First-principles data

Compound	Symmetry	System	Method	Remark	Result
In$_7$P$_5$As$_2$	R3m	-	DFT-PBEsol	without LO-TO splitting	highest-frequency Γ mode without LO–TO splitting 325 1/cm
ordered PbSe$_{0.5}$Te$_{0.5}$	C2/m	-	r2SCAN+SOC	doubtful: it includes the strain energy of another functional's geometry	E$_f$ -0.53 eV/atom
CsSn4Bi3	P4/mmm	-	DFT-r2SCAN	without LO-TO splitting	highest-frequency Γ mode without LO–TO splitting 153 1/cm
B2NP	P3m1	-	revM11	-	calculated minimum direct band gap 6.668 eV
Co$_2$Si	P$\bar{6}$2m	constrained to the Pd$_2$Si lattice	SevenNet-0 (machine-learned potential)	without LO-TO splitting	highest-frequency Γ mode without LO–TO splitting 303 1/cm
Cd2HgZn3Se6	P3m1	on the lattice of Cd2HgZn3S6	DFT-r2SCAN	-	avg. NN distance r$_{NN}$ 2.407 Å; average distance from the Se site to its 4 nearest neighbors 2.449 Å
Li$_2$Na$_2$ZrS$_3$Se	P1	-	DD-r2SCANH	-	calculated minimum direct band gap 4.488 eV
Mo$_6$GaSi	Pm$\bar{3}$	-	DFT-PBEsol	without LO-TO splitting	highest-frequency Γ mode without LO–TO splitting 322 1/cm
La$_4$SeO$_3$	Pm$\bar{3}$m	-	DFT-r2SCAN	-	cell volume per atom 20.5 Å³ per atom
GeSi$_2$	P3m1	-	r2SCAN+SOC	-	calculated E$_g$ 0.58 eV
Mo$_2$Ru	I4/mmm	-	DFT-PBEsol	-	electronic density of states near the Fermi level (within about 0.2 eV) 1.246 states/eV per atom; mean Fermi speed 4.064 10⁵ m/s; orientationally averaged unscreened plasma frequency 7.437 eV; free-carrier plasma energy in the ab plane 7.720 eV; ħω_p,c 6.834 eV; bulk resistivity × MFP, directional mean 4.891 10⁻¹⁶ Ω m²
Nb3Sb	Pm-3n	-	vdW-DF3-opt2	-	electronic density of states near the Fermi level (within about 0.2 eV) 0.599 states/eV per atom
ZnSc$_2$SeS$_3$	Cm	-	DFT-r2SCAN	doubtful: two programs disagree under PBEsol	CBM effective mass 1.63 m₀
CaBi$_2$HfO$_6$	R3	at 6 GPa	PET-OMat-S+D3(BJ) (machine-learned potential)	-	cell volume per atom 14.0 Å³ per atom
Be$_2$Zn	Fd$\bar{3}$m	-	DFT-r2SCAN	-	ρ 4.702 g/cm³; avg. NN distance r$_{NN}$ 2.309 Å; unit-cell parameter a 6.176 Å; average distance from the Zn site to its 16 nearest neighbors 2.589 Å
Zr$_6$PtSi$_2$	P$\bar{6}$2m	-	DFT-HSE06	-	electronic density of states near the Fermi level (within about 0.2 eV) 0.721 states/eV per atom
SrHfF$_6$	Fm$\bar{3}$m	constrained to the CaHfF$_6$ lattice	DFT-r2SCAN	-	calculated minimum direct band gap 8.311 eV
Al$_3$PSb$_2$	P3m1	-	SevenNet-l3i5 (machine-learned potential)	-	E$_f$ -0.26 eV/atom
Hf$_2$PbSiO$_8$	Cmm2	-	DFT-PBEsol	-	hole conductivity effective mass (directional harmonic mean) 1.988 m₀; Hill-averaged shear modulus G$_H$ 100.1 GPa; Hill-averaged Young's modulus 259.4 GPa; Poisson's ratio (Voigt–Reuss–Hill average) 0.296; speed of sound (longitudinal, polycrystalline) 6.322 km s⁻¹
Ag$_2$LiAsTeSe$_3$	P1	-	r2SCAN+D3(BJ)	doubtful: it includes the strain energy of another functional's geometry	E$_f$ -0.29 eV/atom
Au$_3$Sn$_4$	C2/m	-	mTASK	-	calculated E$_g$ 0.00 eV
Fe$_7$Ni	R$\bar{3}$m	-	DFT-r2SCAN	-	ρ 8.032 g/cm³; avg. NN distance r$_{NN}$ 2.465 Å; unit-cell parameter a 4.039 Å; unit-cell parameter c 19.74 Å; average distance from the Ni site to its 8 nearest neighbors 2.471 Å
Ca4AlGa3O10	Fmm2	-	SevenNet-l3i5 (machine-learned potential)	-	cell volume per atom 12.5 Å³ per atom
PdCu$_6$Ge	P$\bar{6}$m2	-	r2SCAN+rVV10	-	cell volume per atom 12.3 Å³ per atom
K₄SeSO₆	P3m1, No. 156	(0001) in-plane biaxial strain of -1%	DFT-PBEsol	-	cell volume per atom 18.2 Å³ per atom
Sc$_3$CoPt$_2$	P4/mmm	-	DFT-PBEsol	-	electronic density of states near the Fermi level (within about 0.2 eV) 0.509 states/eV per atom; spin polarisation of the electronic states near the Fermi level 5.81 %; max. atomic spin moment m$_s$ 0.710 Bohr magnetons
ZrZnBi	I4/mmm	-	PET-OMat-S (machine-learned potential)	-	elastic stiffness c44 33.97 GPa; Poisson's ratio (Voigt–Reuss–Hill average) 0.318; speed of sound (longitudinal, polycrystalline) 3.299 km s⁻¹; polycrystalline transverse sound velocity 1.705 km s⁻¹; elastic Debye temperature θ$_D$ 199.4 K
Ga$_4$PBi$_3$	R3m	-	DFT-HSE06	-	electronic density of states near the Fermi level (within about 0.2 eV) 0.065 states/eV per atom
ordered In$_{0.75}$Al$_{0.25}$N	R$\bar{3}$m	-	HSE03	-	calculated minimum direct band gap 1.810 eV
NiAu$_2$CuSn$_2$	Immm	at 16 GPa	DFT-HSE06	without LO-TO splitting	highest-frequency Γ mode without LO–TO splitting 233 1/cm
CdPbSn2S3Se	Pm	on the lattice of PbGeSn2S3Se	DFT-HSE06	-	calculated E$_g$ 0.00 eV
Co3N	P-6m2	-	DFT-r2SCAN	-	lowest zone-center optical phonon frequency (negative if imaginary) -283.2 1/cm